Simulation summary

Formula, Functional, Remark, Static dielectric constant
amorphous Ta51Ti49 oxide, r²SCAN, a learned potential made the glass, 23.119
amorphous In2O3-SiO2 (molar ratio 73.9:26.1), r²SCAN, a learned potential made the glass, 13.698
amorphous Sb28As14Ge5Se53, r²SCAN, a learned potential made the glass, 19.834
amorphous Ge18Te72Se10, r²SCAN, a learned potential made the glass, 25.262